{"compound": "zinc sulfide (001) with a scandium diboride overlayer", "method": "r2SCAN", "interface energy [J/m²]": 0.54}
{"compound": "Mo3Ba on amorphous ZrO2", "method": "r2SCAN", "remark": "a learned potential made the glass", "work function of the parted electrode [eV]": 2.670, "unrelaxed work of separation [J/m²]": 2.533}
{"compound": "Ti3Pt5 on InAlAs2(110)", "method": "r2SCAN with HSE06 band edges", "remark": "this method failed its lab check", "electron barrier [eV]": 0.49, "hole barrier [eV]": 0.88}
{"compound": "zirconium diselenide (0001)/lithium fluoride (100)", "method": "r2SCAN+rVV10 with HSE06 band edges", "valence offset (film less substrate) [eV]": 3.48, "conduction offset (film less substrate) [eV]": -7.52}